Calculated properties

When W$_2$Re$_2$S$_4$TeSe$_3$ (space group Pm) is calculated with PBE (remark: doubtful: it includes the strain energy of another functional's geometry), the alloy formation enthalpy from the Pm parent compounds WReS$_2$Se$_2$ and WReS$_2$Te$_2$ is -0.926 meV/atom.